First-principles data

crystal, space group, functional, remark, result
Li2BaTe2, "P-3m1, no. 164", r²SCAN+rVV10, -, density 4.33 g/cm³; energy above competing phases 18 meV/atom; cohesive energy 3.62 eV/atom
HfCo2Bi, "P3, no. 143", r²SCAN+rVV10, -, density 12.26 g/cm³; energy above competing phases 40 meV/atom; cohesive energy 5.02 eV/atom
NbOF, "P2/m, no. 10", DFT-HSE06, -, formation energy -2.69 eV/atom
TaSiN3, "P2_1/c, no. 14", DFT-r2SCAN, -, calculated least direct gap 1.97 eV
MgIrAs2Se6, P21, r²SCAN+rVV10, -, calculated band gap 0.59 eV
KSrFe3O6, "C222_1, no. 20", DFT-r2SCAN, -, largest atomic moment 3.47 μB; magnetisation 0.00 T; lead of parallel spins over the best other order -393.9 meV per magnetic atom
Cr2Mn4GeSiC2, "Amm2, no. 38", DFT-r2SCAN, -, volume 11.7 Å³/atom
Y2MoN3, "Pmc2_1, no. 26", DFT-r2SCAN, -, net magnetic moment 0.00 μB/atom
Mn2TaAl, Fm-3m, DFT-PBEsol, -, bulk modulus 219 GPa
YRuClO6, "Pc, no. 7", r²SCAN+rVV10, -, formation energy -1.53 eV/atom
FeOBr, "P3m1, no. 156", r²SCAN+U+rVV10, -, net magnetic moment 0.00 μB/atom
Gd2IrO5, "P2_1/c, no. 14", r²SCAN+rVV10, the magnetic order is undecided, largest atomic moment 6.83 μB; magnetisation 0.12 T; size of the spin polarisation at Fermi level 100 %; lead of parallel spins over the best other order -4 meV per magnetic atom
Mo3Mn2C, "P2_1, no. 4", DFT-r2SCAN, -, density 8.26 g/cm³; energy above competing phases 202 meV/atom; cohesive energy 5.02 eV/atom; states at Fermi level 0.67 per eV per atom
ScSnSbS5, "P6_3mc, no. 186", r²SCAN+rVV10, -, net magnetic moment 0.00 μB/atom
SrYGaTe4, P-31m, DFT-r2SCAN, -, net magnetic moment 0.00 μB/atom
CaCuOCl, "R3m, no. 160", "a learned potential, on a structure that the potential relaxed and DFT didn't", -, "volume by a learned potential, on a structure that it relaxed and DFT didn't 19.65 Å³ per atom; formation energy by a learned potential, on a structure that it relaxed and DFT didn't -2.012 eV per atom; energy above rivals by a learned potential, on a structure that it relaxed and DFT didn't 67 meV per atom"